crystal	system	theory	remark	result
loss of the cyclo-CCHCHCHCH ligand from Mo(cyclo-CCHCHCHCH)(CO)2(NO)* to the Mo(110) surface, leaving Mo(CO)2(NO)*	-	harmonic transition-state theory on r2SCAN+rVV10//rev-vdW-DF2	the same calculation in rev-vdW-DF2 missed its lab check on barriers; a ligand is bound by another atom than usual; the barrier may be far too high, as the path may not begin at the reactant's lowest pose; DFT didn't follow the whole path	base-10 logarithm of the forward reaction rate constant in s⁻¹ at 200 °C -17.3; base-10 logarithm of the forward reaction rate constant in s⁻¹ at 300 °C -11.6; base-10 logarithm of the forward reaction rate constant in s⁻¹ at 400 °C -7.6
CH$_{3}$CH$_{2}$OH* decomposition to CH$_{2}$CH$_{2}$OH* + H* over Ru(0001) in the presence of coadsorbed ethylcyclopentadienyl (EtCp) at 1.9 nm⁻²	simulation cell of 1.59 nm² in the surface plane	harmonic transition-state theory on r2SCAN+rVV10//rev-vdW-DF2	the same calculation in rev-vdW-DF2 missed its lab check on clean surfaces' barriers	base-10 logarithm of the forward reaction rate constant in s⁻¹ at 200 °C 4.5; base-10 logarithm of the forward reaction rate constant in s⁻¹ at 300 °C 5.9; base-10 logarithm of the forward reaction rate constant in s⁻¹ at 400 °C 6.8; log10(k$_{rev}$/s⁻¹) at 300 °C, per site at unit coverages 2.9
elementary step cyclo[C(CH$_{2}$CH$_{3}$)CH$_{2}$CH$_{2}$CH$_{2}$CH$_{2}$]* → cyclo[C(CH$_{2}$CH$_{3}$)CH$_{2}$CH$_{2}$CH$_{2}$CH]* + H* on the Ir(211) surface	-	harmonic transition-state theory on optB88-vdW//rev-vdW-DF2	the same calculation in rev-vdW-DF2 missed its lab check on barriers	base-10 logarithm of the forward reaction rate constant in s⁻¹ at 200 °C 12.9; base-10 logarithm of the forward reaction rate constant in s⁻¹ at 300 °C 12.9; base-10 logarithm of the forward reaction rate constant in s⁻¹ at 400 °C 12.9; log10(k$_{rev}$/s⁻¹) at 300 °C, per site at unit coverages 3.9
reaction of adsorbed WCl$_{5}$ with adsorbed AlH$_{2}$ to form adsorbed WCl$_{4}$ and AlH$_{2}$Cl on W(110)	-	harmonic transition-state theory on optB88-vdW//rev-vdW-DF2	the same calculation in rev-vdW-DF2 missed its lab check on barriers; the barrier may be far too high, as the path may not begin at the reactant's lowest pose; only an estimate, as no saddle converged	log10 of the forward rate constant in s⁻¹ at 200 °C, per site at unit coverages 5.9; log10 of the forward rate constant in s⁻¹ at 300 °C, per site at unit coverages 7.1; log10 of the forward rate constant in s⁻¹ at 400 °C, per site at unit coverages 8.0; log10(k$_{rev}$/s⁻¹) at 300 °C, per site at unit coverages -0.7